rhombohedral tantalum carbosulfide (Ta₂CS₂) (space group R-3m) was studied in HSE06+D3, where its total magnetic moment per atom equals 0.00 Bohr magnetons per atom.

orthorhombic F6 Mn1 Pb2 (space group Imm2) was studied in r2SCAN+U, where its total magnetic moment per atom equals 0.00 Bohr magnetons per atom.

orthorhombic Be2 Rh1 (space group Cmcm) was studied in r²SCAN, where its average volume per atom equals 9.8 Å³ per atom.

tetragonal KOH·2H₂O (space group I4mm) was studied in HSE06, where its theoretical minimum direct band gap equals 7.07 eV.